When a (101) film of BaMg (about 12 Å thick, with Ca for the outermost Ba) is calculated with HSEsol+SOC, the calculated bandgap energy is 0.00 eV.